Simulation summary

| crystal | case | method | remark | result |
|---|---|---|---|---|
| O_i in a TaN(001)/a-SiO2/TaN(001) stack with 4.0 extra O atoms/nm² | 2.0 Å from the outermost electrode layer at interface 1, areal density 8.0×10¹³ cm⁻² | r2SCAN | one site in one model | ΔN_Bader of the electrode due to the defect (positive for electrons gained) -0.97; d(O–Si), shortest bond of the O atom 1.63 Å; Bader charge of the O atom -1.41 e |
| O vacancy in a stack of orthorhombic Hf0.5Zr0.5O2 between W(001) electrodes with 6.0 more O per nm² | interface #1, 2.1 Å from the electrode's outermost atomic layer, first shell of 1 W and 2 Zr, 7.5×10¹³/cm² | LAK | one site in one model | ΔN_Bader of the electrode due to the defect (positive for electrons gained) 0.92 |